Simulation summary

- single Bi atom adsorbed at the B step edge (triangular microfacet) of Ru(0001): RPBE (remark: the same calculation in r2SCAN+rVV10 missed its lab check on barriers) hopping barrier on the upper terrace 0.159 eV, hopping barrier along the step's foot 0.399 eV, barrier for descending the step by a hop, from its upper edge 0.593 eV, Ehrlich-Schwoebel barrier by a hop (descent saddle less terrace saddle) 0.492 eV, barrier for descending the step by exchange, from its upper edge 1.050 eV, Ehrlich-Schwoebel barrier by exchange (descent saddle less terrace saddle) 0.949 eV
- single Fe adatom at an A step (with a square microfacet) of Rh(111): r²SCAN+rVV10 (remark: this method missed its lab check on barriers; the slab's magnetism may be an artefact) hopping barrier on the upper terrace 0.197 eV, hopping barrier along the step's foot 0.525 eV, barrier for descending the step by a hop, from its upper edge 0.554 eV, Ehrlich-Schwoebel barrier by a hop (descent saddle less terrace saddle) 0.567 eV, barrier for descending the step by exchange, from its upper edge 0.436 eV, Ehrlich-Schwoebel barrier by exchange (descent saddle less terrace saddle) 0.449 eV
- a single Cu adatom at an A step (with a square microfacet) of Zn(0001): DFT-PBEsol (remark: the same calculation in r2SCAN+rVV10 missed its lab check on barriers; the adatom is metastable, as it's lower once it enters or rearranges the surface) hopping barrier on the upper terrace 0.058 eV, hopping barrier along the step's foot 0.350 eV, barrier for descending the step by a hop, from its upper edge 0.022 eV, Ehrlich-Schwoebel barrier by a hop (descent saddle less terrace saddle) -0.018 eV, barrier for descending the step by exchange, from its upper edge 0.005 eV, Ehrlich-Schwoebel barrier by exchange (descent saddle less terrace saddle) -0.035 eV
- a single Nb adatom at a close-packed step of V(110): RPBE (remark: the same calculation in r2SCAN+rVV10 missed its lab check on barriers) hopping barrier on the upper terrace 0.147 eV, barrier for descending the step by a hop, from its upper edge 1.400 eV, Ehrlich-Schwoebel barrier by a hop (descent saddle less terrace saddle) 1.362 eV, barrier for descending the step by exchange, from its upper edge 0.138 eV, Ehrlich-Schwoebel barrier by exchange (descent saddle less terrace saddle) 0.100 eV
- a single Mn adatom at an A step (with a square microfacet) of Ir(111): r²SCAN+rVV10 (remark: this method missed its lab check on barriers) hopping barrier on the upper terrace 0.170 eV, hopping barrier along the step's foot 0.576 eV, barrier for descending the step by a hop, from its upper edge 0.265 eV, Ehrlich-Schwoebel barrier by a hop (descent saddle less terrace saddle) 0.202 eV